{"formula": "Cd5S2Se3", "sg": "R3m", "case": "(11-20) facet, 6.3 Å film", "xc": "HSE", "average nearest-neighbor distance [angstrom]": 2.547, "film thickness measured between the outermost atomic centers [angstrom]": 4.690, "smallest interatomic separation [angstrom]": 2.464}
{"formula": "SrPdRuGe2", "sg": "I-4m2", "case": "(100) facet, 6.3 Å film", "xc": "r²SCAN", "average nearest-neighbor distance [angstrom]": 2.578, "film thickness measured between the outermost atomic centers [angstrom]": 4.642, "smallest interatomic separation [angstrom]": 2.376}